Computed values

| Formula | Method | Remark | Result |
|---|---|---|---|
| bilayer with WSeTe on top of MoxW1−xTe2 (x = 0.75) | r²SCAN+rVV10 with HSE06 band edges | - | electron barrier from the lower sheet into the upper 0.463 eV |
| GaSb/a-Zn0.8Al0.2O1.1 interface | DFT (r2SCAN) | a learned potential made the glass; this method failed its lab check | insulator density 4.559 g/cm³; insulator's optical permittivity 3.520 |
| C2/c Lu2SiO5(10-1) on P-4m2 InGaSb2(001) [zincblende (100)] | r²SCAN+rVV10 with HSE06 band edges | - | valence offset (film less substrate) -4.40 eV; conduction offset (film less substrate) 2.01 eV |
| C2/c Nb2O5(100) on C2/m AlNbO4(20-1) | r²SCAN+rVV10 with HSE06 band edges | - | valence offset (film less substrate) -1.05 eV; conduction offset (film less substrate) -2.05 eV |
| Ccce AuSn4(001) on P63/mmc BN(0001) | r²SCAN+rVV10 with HSE06 band edges | this method failed a lab check: a barrier's change between two metals on one substrate | electron barrier 2.97 eV; hole barrier 2.55 eV |
| P4/nmm BiOBr(001) deposited on P42/nmc HfO2(001) | r²SCAN+rVV10 | - | work of separation 0.23 J/m²; shortest distance across 3.04 Å; interface dipole 0.00 eV |
| Im-3m Li(110) deposited on P4/nmm ThOTe(001) | r²SCAN+rVV10 | this method failed a lab check: work of separation | work of separation 1.03 J/m² |
| GaP–AlP1−xSbx (x = 0.125) heterointerface, (001) orientation, at the in-plane lattice constant of AlAs0.0625P0.9375 | HSE06 + spin-orbit coupling | - | electron barrier from the first layer into the second -0.537 eV; hole barrier from the first layer into the second 0.032 eV; theoretical first layer's gap 2.112 eV; theoretical second layer's gap 1.607 eV |